First-principles data

Q: What does r2SCAN give for orthorhombic Mo6Co5Si7 (space group Ama2, no. 40)?
A: The magnetic moment per atom is 0.0 Bohr magnetons per atom.

Task: estimate the r2SCAN result for the tetragonal CaFe2Si2 (103) surface (space group I4/mmm, no. 139).
Answer: work function φ 3.8 eV

Q: What does r2SCAN give for the C11b molybdenum disilicide (110) surface?
A: The E_surf is 2.3 J/m^2.

Q: What does r²SCAN+DMFT at 600 K with a fixed double counting, paramagnetic give for CuAl2-type iron distannide (double counting: fixed, bands: r2scan, kelvin: 600)?
A: The band gap of the paramagnetic state from DMFT is 0.0 eV and the largest long-lived local moment along one axis in paramagnetic DMFT is 1.46 μB.

Q: What does r2SCAN give for rhombohedral Fe5Co4Sn (space group R-3m, no. 166)?
A: The bulk modulus is 190 GPa.

Task: estimate the r²SCAN+rVV10 result for MoSiO5 (space group Cc).
Answer: magnetic moment per atom 0.0 Bohr magnetons per atom

Task: estimate the r²SCAN+DMFT at 600 K with a fixed double counting, paramagnetic result for tetragonal Fe2TiGa (space group I4/mmm, no. 139) (double counting: fixed, bands: r2scan, kelvin: 600).
Answer: band gap of the paramagnetic state from DMFT 0.0 eV and largest long-lived local moment along one axis in paramagnetic DMFT 0.60 μB

Task: estimate the HSE06 result for orthorhombic Sr5GeSb2 (space group Pnma, no. 62).
Answer: computed bandgap energy 0.9 eV